formula  space group  case  functional  work function [eV]
GaZnSr  P6_3/mmc, No. 194  (11-20) slab, 6.8 Å thin film  DFT (r2SCAN)  3.25
Au5Sc  -  (010)-oriented slab, slab thickness of about 8 Å  DFT (r2SCAN)  4.55
Ga3VNb4  I4/mcm, No. 140  (101) slab, 4.4 Å thin film  r2SCAN+SOC  3.92
Pd2LaMgGe2  P-3m1, No. 164  (10-10) slab, 7.5 Å thin film  DFT (r2SCAN)  4.51
SrCu2As2  -  (100) film, about 11 Å thick (on the ordered crystal's own axes), with Ag for the outermost Cu  DFT-PBEsol  3.95
PdSn  Pnma  (110) surface, 8.3 Å film  hybrid DFT (HSE06)  4.35
PtCaGe  P2_13, No. 198  (001) slab, 6.4 Å thin film  DFT-PBEsol  3.87
Sn4AgCo2  R-3m, No. 166  (10-11) slab, 10.7 Å thin film  hybrid DFT (HSE06)  4.40
PtPdIn  C2/m  (010) surface, 6.2 Å film  r2SCAN+SOC  4.65
NbVO4  P-42_1m, No. 113  (100) slab, 9.4 Å thin film  DFT-PBEsol  5.29
MoTa2Ti  Immm, No. 71  (010) slab, 4.6 Å thin film  HISS+SOC  4.79
Fe2MnGe  F-43m, No. 216  (110) slab, 6.0 Å thin film  DFT (LDA)  4.67